zircon (ZrSiO<sub>4</sub>), F on the O site paired with F on the O site | DFT (r2SCAN) (remark: the host may rearrange around F_O–F_O(-1); the host may rearrange around F_O(-1)) | complex binding energy (F<sub>O</sub>[-] + F<sub>O</sub>[0] ⇌ (F<sub>O</sub>-F<sub>O</sub>)[-], positive if bound): 0.77 eV
intermetallic ScZr<sub>2</sub>Cu (space group P4mm) | DFT (r2SCAN) | number of interstitial electrons per formula unit: 0.11
mercury zinc fluoride (Hg<sub>2</sub>ZnF<sub>8</sub>) (space group P-1) | r2SCAN+rVV10 | EFG V<sub>zz</sub> (Hg): 7.83 ×10²¹ V/m² | η<sub>Q</sub>(Hg): 0.77 | Hg quadrupolar coupling constant C<sub>Q</sub> (absolute value): 73.3 MHz | highest nuclear quadrupole resonance frequency of mercury: 40.1 MHz
P-3m1 SrMg<sub>2</sub>Sb<sub>2</sub>(0001)/R-3m GST124(0001) stack | r2SCAN+rVV10 with HSE06 band edges (remark: this method missed its lab check) | VBM of the film relative to the substrate: 0.05 eV | CBM of the film relative to the substrate: 1.22 eV
BaIrSn2 (space group Cmcm) | DFT (r2SCAN) | EFG V<sub>zz</sub> (Ir): -10.1 ×10²¹ V/m² | η<sub>Q</sub>(Ir): 0.96
potassium manganese chloride (K<sub>2</sub>MnCl<sub>5</sub>) (space group I4mm) | r2SCAN+SOC | orbital contribution to the Mn magnetic moment with spins oriented along the c axis: -0.007 μ_B | manganese orbital moment m<sub>orb</sub> for S ∥ a: 0.006 μ_B
calcium metatantalate (space group P4<sub>2</sub>/mnm), at 300 K | DFT (r2SCAN) | ω at 50% κ<sub>ph</sub> accumulation: 74 cm^-1 | ω at 90% κ<sub>ph</sub> accumulation: 274 cm^-1
LaIrAl2 (space group R-3m), 193Ir Mössbauer spectrum | DFT (r2SCAN) | QS(Ir): 0.70 mm/s | EFG V<sub>zz</sub> (Ir): 4.55 ×10²¹ V/m² | η<sub>Q</sub>(Ir): 0.00
KB<sub>21</sub>H<sub>18</sub> (space group C2), holes | r2SCAN+SOC (remark: The holes are so heavy that they may hop rather than move in bands, which the calculation assumes) | peak thermoelectric power factor per relaxation time at 300 K: 3.0 ×10¹⁰ W/(m K² s) | peak thermoelectric power factor per relaxation time at 600 K: 3.4 ×10¹⁰ W/(m K² s) | peak thermoelectric power factor per relaxation time at 900 K: 3.5 ×10¹⁰ W/(m K² s)
rubidium arsenide (Rb<sub>2</sub>As<sub>3</sub>) (space group Fmmm) | HSE06+SOC | intrinsic thermopower at 600 K: 405 uV/K | intrinsic thermopower at 900 K: 281 uV/K
lithium magnesium osmium hydride (LiMg<sub>4</sub>Os<sub>2</sub>H<sub>13</sub>) (space group P6<sub>3</sub>/mmc), Os self-interstitial | r2SCAN with HSE06 band edges (remark: further charges may be stable) | (0/2-) CTL above the VBM: 2.87 eV | (0/2-) CTL below the CBM: 1.72 eV
cobalt(III) phosphate (space group C222<sub>1</sub>) | r2SCAN+U | RMS atomic displacement (O, a axis, 298 K): 0.165 Å | b-axis RMS displacement of O at 298 K: 0.157 Å | u<sub>rms</sub>,∥c(O, 298 K): 0.149 Å
Ca3Pb (space group Pm-3m), holes | HSE06+SOC | peak thermoelectric power factor per relaxation time at 300 K: 2.1 ×10¹⁰ W/(m K² s) | peak thermoelectric power factor per relaxation time at 600 K: 8.9 ×10¹⁰ W/(m K² s) | peak thermoelectric power factor per relaxation time at 900 K: 8.8 ×10¹⁰ W/(m K² s)
hafnium zirconium oxide (Hf<sub>3</sub>ZrO<sub>8</sub>) (space group P-1), Nb on the Hf site, site 2i at 0.22 0.21 0.98 | r2SCAN with HSE06 band edges (remark: further charges may be stable) | classical barrier for nonradiative hole capture in charge state 0: 2.91 eV
intermetallic ZrMnRu<sub>2</sub> (space group P4/mmm) | r2SCAN+SOC | orbital contribution to the Mn magnetic moment with spins oriented along the c axis: 0.027 μ_B | orbital contribution to the Ru magnetic moment with spins oriented along the c axis: 0.018 μ_B | manganese orbital moment m<sub>orb</sub> for S ∥ a: 0.028 μ_B | ruthenium orbital moment m<sub>orb</sub> for S ∥ a: 0.026 μ_B
intermetallic Ba<sub>2</sub>Sr<sub>2</sub>Mg<sub>3</sub> (space group R-3m) | DFT (r2SCAN) | (ρλ)_max (worst transport axis): 57.4 ×10⁻¹⁶ Ω m²